Calculated properties

1. hexagonal TaSi2 (tantalum disilicide) (P6222, #180), freestanding NW (wire axis ∥ [0001], D = 1 nm), 36 atoms per repeat, as Ta12Si24: r2SCAN (remark: partly reconstructed from the ideal cut) density of states at the Fermi level 0.229 states/(eV atom)
2. ZrO2 (polar orthorhombic, No. 29) doped with Sc and Mo on 6.25% and 3.12% of the cation sites respectively, stress-free, one quasi-random Zr29Sc2MoO64 cell, uniform polarization reversal with the polar and spacer layers swapping roles: r2SCAN+rVV10 (remark: the band's highest image may be no saddle; another path to the same state is lower) volume per cation site (at the transition state) 36.74 Å³, computed band gap (at the transition state) 2.77 eV
3. polar orthorhombic (Pca21) HfO2 with Sr on 3.12% of the cation sites, compensating vacancies on 1.56% of the O sites and uncompensated vacancies on 1.56% of the O sites, stress-free, one quasi-random Hf31SrO62 cell, single domain, axis 1 the long one and 3 along the polarization as counted from fluorite: PBEsol (remark: not checked against measurements) elastic constant C44 86 GPa, elastic constant C55 83 GPa, elastic constant C66 117 GPa
4. wurtzite gallium(III) nitride, vacancy–Sc complex (VN–ScGa), charge -1, spin 1, about Cs symmetry, nucleus: N with 4 Ga at 1.94 to 2.00 Å, 3.14 Å from the atom with the most spin: HSE06 (remark: the ground state is unsure) isotropic ¹⁴N hyperfine coupling a 20.9 MHz, axial ¹⁴N hyperfine coupling b (A∥ = a + 2b) 1.72 MHz, quadrupole coupling eQVzz/h of ¹⁴N 0.34 MHz, field-gradient asymmetry η 0.76, net spin on the atom (in its Voronoi cell) 0.085 electrons, net s spin on the atom (in its PAW sphere) 0.014 electrons
5. isolated V atom on 2×1-reconstructed Si(100) with each dimer atom capped by one Cl: r2SCAN+rVV10 (remark: this method missed its lab check on metal adatoms; a lower site may have been missed; one such structure, met by chance) adsorption energy from the free atom, once it has entered or rearranged the surface -3.660 eV
6. cubic ZnTe (zinc telluride) (F-43m, #216), H–vacancy complex (H_{i}–V_{Zn}), in its lowest form at each charge: HSE06 (remark: not checked against measurements) lowest principal value of the elastic dipole (positive if it expands the crystal) (charge -1, Fermi level at the valence band top) -3.2 eV, middle principal value of the elastic dipole (positive if it expands the crystal) (charge -1, Fermi level at the valence band top) -1.7 eV, highest principal value of the elastic dipole (positive if it expands the crystal) (charge -1, Fermi level at the valence band top) -1.7 eV
7. wurtzite AlN (P63mc), Co on Al's site, net spin 3 μB at charge -1 and 2 μB at charge -2: DD-r2SCAN mass-weighted displacement ΔQ between the charge states (-1/-2) 0.89 amu^½ Å, largest displacement of an atom between the charge states (-1/-2) 0.13 Å
8. gas-phase reaction Ti(NH2)2F2 + NH3 → Ti(NH2)3F + HF: collision-limit rate theory on ωB97M-V//ωB97X-D3(BJ) (remark: this method missed its lab check on rates; no saddle was found, and the real rate may be far lower) log10 of an upper bound on the reaction probability per collision (100 °C, high-pressure limit) -15.2, log10 of an upper bound on the reaction probability per collision (200 °C, high-pressure limit) -12.1, log10 of an upper bound on the reaction probability per collision (300 °C, high-pressure limit) -10.0, log10 of an upper bound on the reaction probability per collision (400 °C, high-pressure limit) -8.5
9. gas-phase dissociation Pt(OH)(acac)⁺ → Pt(acac) + OH⁺, acac: acetylacetonato: ωB97M-V//ωB97X-D3(BJ) (remark: not checked against measurements) dissociation energy at 0 K 8.65 eV
10. a-Si:H with 10 at.% H (H12Si108 model), reaction Si-H + CH3OH → Si-OCH3 + H2 of one molecule with one Si-H bond, at one 1.5 Å bond picked for a low transition state, with the attacked Si bonded to H at 1.50, Si at 2.32, Si at 2.36 and Si at 2.37 Å, and the leaving H to 1 Si, with the molecule beside it, before it reacts: r2SCAN+rVV10 (remark: a learned potential made the glass; other bonds change too) Bader charge of the attacked Si 0.66 e, Bader charge of the leaving H -0.64 e, Bader charge of the molecule's O -1.32 e, Bader charge of the transferred H 0.63 e
11. gas-phase ligand exchange ZnCl2 + Al(N(CH3)2)3 → Zn(N(CH3)2)Cl + Al(N(CH3)2)2Cl: ωB97X-D3(BJ) Zn-N distance (new bond in the first product) 1.80 Å, Zn-N Mayer bond order (new bond in the first product) 1.05, Hirshfeld charge on the Zn in the first product 0.55 e, Al-Cl distance (new bond in the second product) 2.10 Å, Al-Cl Mayer bond order (new bond in the second product) 1.13, Hirshfeld charge on the Al in the second product 0.57 e
12. a-SiO2 slab with a trimethylsilyloxy surface density of 2.1/nm² and a surface OH density of 2.1/nm², etch step (*O)3Si(OH) + HCl(g) → (*O)3SiCl + H2O(g) (HCl replacing OH), at the Si that starts bonded to O at 1.60, O at 1.61, O at 1.62 and O at 1.65 Å, whose 1.62 Å bond breaks, 1.45 nm² cell: HSE06-D3(BJ)//r2SCAN+rVV10 (remark: one patch of a glass that a learned potential made; one site of one small amorphous model) computed gap of the thin slab with its surface states (before the step) 6.50 eV, highest occupied level of the slab (before the step, relative to vacuum) -7.68 eV, lowest unoccupied level of the slab (before the step, relative to vacuum) -1.18 eV, computed gap of the thin slab with its surface states (after the step, with any gaseous product gone) 6.55 eV, highest occupied level of the slab (after the step, with any gaseous product gone, relative to vacuum) -7.65 eV, lowest unoccupied level of the slab (after the step, with any gaseous product gone, relative to vacuum) -1.10 eV
13. monoclinic InGaZnO4 (indium gallium zinc oxide) (P2/m, #10), Re-on-Ga substitution (ReGa), Ga and Zn ordered in rows, charge +2, spin 1, about Cs symmetry, nucleus: O with 1 Re at 1.81 Å and 2 Zn at 2.08 Å, 1.81 Å from the atom with the most spin: HSE06 isotropic ¹⁷O hyperfine coupling a -3.77 MHz, axial ¹⁷O hyperfine coupling b (A∥ = a + 2b) -10.6 MHz, quadrupole coupling eQVzz/h of ¹⁷O 5.77 MHz, field-gradient asymmetry η 0.33, net spin on the atom (in its Voronoi cell) 0.108 electrons, net s spin on the atom (in its PAW sphere) 0.001 electrons
14. Ge(100)-(2×1):H (one H on each dimer atom) with 1.6 H per nm² replaced by Br, removal of one surface atom as GeBr(g), 1.28 nm² cell: r2SCAN+rVV10 (remark: not checked against measurements; an upper bound) removal energy (at the easiest site found, with any ligands taken from the surface) 5.16 eV
15. bare (111)-oriented aluminum surface, ordered monolayer of the amine C6H7N (R-NH2 → RNH2*, R = phenyl), 3.63 molecules per nm², 1 per cell: BEEF-vdW on rev-vdW-DF2 geometries (remark: this kind of calculation missed its lab check; such changes were mostly too negative; a thicker slab binds a little more weakly) change in work function on coating -1.78 eV
16. TMIn precursor adsorbed on a bare (100)-oriented TaC substrate, coverage 0.78 per nm², intact: vdW-DF2 (remark: the same calculation in r2SCAN+rVV10 missed its lab check) adsorption energy (negative if bound) -0.71 eV